r2SCAN+D3(BJ) run on Mo₂S₂SeTe (No. 156), -2% biaxial strain in the (0001) plane finished: cell volume per atom = 19.5 Å³ per atom